Computed values

polar orthorhombic (Pca21) HfO2 with La on 12.5% of the cation sites and compensating vacancies on 3.12% of the O sites, (001) film at -2% biaxial strain, one quasi-random Hf28La4O62 cell by r2SCAN+rVV10 (remark: the polar phase is strongly distorted) => average Bader charge of La 2.14 e, average Bader charge of Hf 2.71 e, average Bader charge of O -1.36 e